Computed values

r²SCAN+rVV10 gives NH3 adsorbed on a full inhibitor layer of bis(dimethylamino)dimethylsilane (bound by SiMe2(NMe2)2 + H* → SiC4H12N* + C2H7N; 0.7 per nm²) on methylated amorphous SiO2 as a model for SiOCH, with 2.8 Si–CH3 nm⁻² and 1.4 OH nm⁻² (simulation cell cross-section 1.45 nm²) (remark: one patch of a glass that a learned potential made; the slab may have a lower form) a nearest-neighbor distance from the molecule's H to surface O of 2.44 Å and a net Bader charge on the adsorbed molecule of 0.01 e. r²SCAN+rVV10 predicts that tetrakis(dimethylamido)hafnium adsorbed on a full inhibitor layer of bis(dimethylamino)dimethylsilane (bound by SiMe2(NMe2)2 + 2 H* → SiC4H13N* + C2H7N; 2.0 per nm²) on amorphous WO3 with 4.1 OH/nm² (model of the native oxide on W) (simulation cell cross-section 1.46 nm²) (remark: one patch of a glass that a learned potential made) has a nearest-neighbor distance from the molecule's H to surface O of 2.44 Å, a z-position of the precursor Hf relative to the top heavy atom of the undisturbed layer of 2.8 Å and a net Bader charge on the adsorbed molecule of 0.01 e. r²SCAN+rVV10 gives H2 adsorbed on a full inhibitor layer of acetic acid (bound by AcOH + OH* → C2H3O2* + H2O; 3.9 per nm²) on a-Ta2O5 (4.7 OH/nm²) (simulation cell cross-section 1.27 nm²) (remark: one patch of a glass that a learned potential made; the reference surface relaxed to a lower form; the slab has a lower form) a nearest-neighbor distance from the molecule's H to surface O of 2.62 Å and a net Bader charge on the adsorbed molecule of 0.00 e. r²SCAN+rVV10 gives H2O adsorbed on a full inhibitor layer of (diethylamino)trimethylsilane (bound by SiMe3(NEt2) + H* → SiC3H9* + C4H11N; 2.5 per nm²) on amorphous HfO2 with 6.7 OH per nm² (1.19 nm² cell) (remark: one patch of a glass that a learned potential made) a nearest-neighbor distance from the molecule's H to surface O of 1.68 Å, a nearest-neighbor distance from the molecule's O to surface H of 1.98 Å, a maximum O-H bond strain in the molecule on adsorption of 4 % and a net Bader charge on the adsorbed molecule of -0.02 e.